Crystal & System & Method & Transition-state interatomic distance of the Ta–Cl bond broken in the reaction [angstrom] & Lower bound on ν$_{imag}$ at the transition state [cm-1] \\
\hline
clean cobalt (0001) surface & reaction TaCl5 → TaCl4* + Cl* (dissociative adsorption), 0.84 nm² surface cell & r2SCAN+rVV10 & 2.86 & 76 \\